First-principles data

crystal, case, method, remark, "O 1s core-level binding energy (CLBE, from the surface's pre-adsorption vacuum level, aligned to one measured peak) [eV]", O 1s binding energy shift relative to the substrate peak [eV]
(101) surface of α-cristobalite SiO2 with a single-silanol density of 4.9 nm⁻², "O atom (in Cl3HMoO; bonded to H and Mo; accepting an H bond from O, donating an H bond to O) of the adsorbed product of the step O-MoCl4* + H2O → O-MoCl3(OH)* + HCl (earlier: MoCl5 binds at O-H and loses Cl as HCl), areal coverage of 0.61 per square nanometer", HSE06 ΔSCF on r²SCAN+rVV10 geometries, "its lab check passed, but had no case like this; the product may have lower forms", 537.82, -0.13